Calculated properties

Ir12CoNi2 (space group #87); TM; total magnetic moment per atom: 0.22 μ_B/atom